Computed values

With DFT (PBEsol), we obtain for Sn3Ni2RhLa3 (space group #189) (remark: without LO-TO splitting) a highest zone-center phonon frequency of 196 cm-1.

With r2SCAN meta-GGA, we obtain for ZnCaSr4 (space group #123) (remark: without LO-TO splitting) a highest zone-center phonon frequency of 125 cm-1.